* Cu4Fe2SiGeS8 (Pm): hybrid DFT (HSE06) average of the 4 shortest interatomic distances from the Fe site 2.374 Å